DFT results

Compound & Space group & System & Method & Distance from Ba to its farthest first-shell neighbor [Å] & Strain component in the direction normal to (001) [%] \\
\hline
BaSrTi2O6 & Imm2 & +1.5% biaxial strain in the (001) plane & DFT-PBEsol & 2.841 & -0.778 \\